When Ba2MnTeO6 (space group Fm-3m) (+0.75% biaxial strain in the (001) plane) is calculated with DFT-HSE06 (remark: not the ground state), the lowest Γ-point phonon frequency excluding acoustic modes (imaginary reported as negative) is 93.14 cm-1.
We ran DFT-r2SCAN on SbSO (space group I4/mmm, #139) (uniaxial ε_[110] = +2%, ε⊥ = 0) and found that its lowest Γ-point phonon frequency excluding acoustic modes (imaginary reported as negative) is -133.1 cm-1.
When LaYMo2N6 (space group Pm, #6) ([001] axis strained uniaxially by -1.2%) is calculated with DFT-PBEsol, the lowest Γ-point phonon frequency excluding acoustic modes (imaginary reported as negative) is 47.34 cm-1.
We ran PET-OMAD-S (machine-learned potential) on ordered Be2Ge0.5Sn0.5 (space group R-3m, #166) and found that its lowest Γ-point phonon frequency excluding acoustic modes (imaginary reported as negative) is -93.88 cm-1.
When TaNi (space group P4/nmm, #129) ((001)-plane biaxial strain: +1.5%) is calculated with DFT-HSE06, the lowest Γ-point phonon frequency excluding acoustic modes (imaginary reported as negative) is 143.2 cm-1.
When NbWRu6Si4 (space group I4/mmm, #139) is calculated with DFT-r2SCAN, the lowest Γ-point phonon frequency excluding acoustic modes (imaginary reported as negative) is 44.45 cm-1.
When InAg2Sb (space group Pmmm, #47) is calculated with DFT (LDA) (remark: doubtful: it relaxed to a cell whose proportions differ from the given one's by over 8%), the lowest Γ-point phonon frequency excluding acoustic modes (imaginary reported as negative) is -41.77 cm-1.
We ran PET-OMat-S (machine-learned potential) on LaAu4Sb (space group F-43m, #216) and found that its lowest Γ-point phonon frequency excluding acoustic modes (imaginary reported as negative) is 29.66 cm-1.
We ran DFT-PBEsol on Hg4SSeTe2 (space group I-42m) (+1.2% uniaxial strain along [110]) and found that its lowest Γ-point phonon frequency excluding acoustic modes (imaginary reported as negative) is 17.83 cm-1.
We ran PET-OMat-S (machine-learned potential) on Sn3HgS4 (space group Cmmm, #65) and found that its lowest Γ-point phonon frequency excluding acoustic modes (imaginary reported as negative) is -52.46 cm-1.
We ran DFT-PBEsol on La2Ge2Se (space group R-3m, #166) (under an applied pressure of 2 GPa) and found that its lowest Γ-point phonon frequency excluding acoustic modes (imaginary reported as negative) is 100.3 cm-1.
When Sc2RuNi (space group P4/mmm, #123) is calculated with DFT-HSE06, the lowest Γ-point phonon frequency excluding acoustic modes (imaginary reported as negative) is 145.3 cm-1.